OFR2 gives Fe2Ir3Zn (space group P4/mmm, no. 123) a net magnetization of 0.69 μB per atom.

PBEsol+SOC predicts that the (110) surface of bcc Fe (space group Im-3m) (5.9 Å film) has a net magnetization of 2.52 μB per atom.

r2SCAN meta-GGA gives the (100) surface plane of BaCoSi (space group P4/nmm, no. 129) (slab thickness = 3.9 Å) a net magnetization of 0.12 μB per atom.

DFT (PBEsol) predicts that the (0001) surface plane of Al3Cr (space group P63/mmc, no. 194) (slab thickness = 6.8 Å) has a net magnetization of 0.44 μB per atom.

N12 gives Fe9LuY2 (space group R-3m, no. 166) a net magnetization of 1.43 μB per atom.

optB88-vdW predicts that CoFeNi2 (space group P-3m1, no. 164) has a net magnetization of 1.36 μB per atom.

BEEF-vdW gives Nb4Mn5Al (space group P4/mmm) a net magnetization of 0.12 μB per atom.

HSE06 hybrid DFT predicts that the (001) surface of RbTiSe2 (space group C2/c) (8.3 Å film) has a net magnetization of 0.25 μB per atom.

r2SCAN meta-GGA gives NiPd4 (space group I4/mmm, no. 139) (remark: doubtful: two programs disagree under PBEsol) a net magnetization of 0.46 μB per atom.

MGGAC predicts that Na2BaFeV2O8 (space group P-3m1) has a net magnetization of 0.29 μB per atom.

r2SCAN meta-GGA gives the (100) surface plane of Co4Fe5Ge (space group C2/m, no. 12) (slab thickness = 11.5 Å) a net magnetization of 2.09 μB per atom.

BEEF-vdW predicts that the (010) surface plane of FeNiSe4 (space group P21/c, no. 14) (slab thickness = 11.6 Å) has a net magnetization of 0.00 μB per atom.